Computed values

1. gallium zinc oxide (amorphous, 1 Ga per 2 Zn), Ga atom (neighbours O at 1.88, 1.91, 1.91, 1.98 and 2.01 Å; nearest metal Zn at 2.83 Å; 4.62 Å from the defect) at an O vacancy (charge +1; the missing O was bonded to 3 Ga and 1 Zn; nearest metals Ga at 1.7 Å, Ga at 1.9 Å, Ga at 2.3 Å, Zn at 2.4 Å and Ga at 3.1 Å): LAK on r²SCAN geometries (remark: a learned potential made the glass; this form is never the stable one in HSE06) s contribution to the local spin moment in the PAW sphere 0.002 electrons, p-orbital spin population in the atom's PAW sphere 0.003 electrons, local d spin magnetization in the PAW sphere 0.002 electrons
2. α-cristobalite SiO2(101) with a single-silanol density of 4.9 nm⁻², band of the O-H stretch of weakly hydrogen-bonded OH bonded to Si (the higher in wavenumber of 2 such; 3 modes per cell) at the reacting site before the step O-H* + HfI4 → O-HfI3* + HI, 1.6 nm² cell: HSE06-D3(BJ) bond length averaged over the stretching bonds 0.960 Å
3. bare monoclinic HfO2(001) substrate, ordered monolayer of the thiol C6H5F9S (R-SH → RS* + H*, R = 1H,1H,2H,2H-perfluorohexyl, H* on a surface anion), 2.53 molecules per nm², 2 per cell: rev-vdW-DF2 (remark: not checked against measurements; the surface may rebuild to a lower form) reaction energy per molecule relative to the uncoated surface and gas-phase molecules (negative = favorable) -2.09 eV, energy change per unit area on reaction of the gas with the uncoated surface (negative if energy is released) -5.3 eV/nm²
4. oxidation by aqueous H2O2 plus HCl of the Si-Si back bond of Si(OH)-Si at a corner of an H-capped Si10 cluster ((111) model), 3 further explicit waters, etchant at 1 mol/L, its parts already together, multistep oxidation: ωB97M-V/C-PCM//B3LYP-D4 (remark: this method missed its lab check; the change with temperature is unreliable) log10 of the pseudo-first-order Eyring rate constant per bond in s⁻¹ at 80 °C and 1 mol/L preassociated etchant -6.6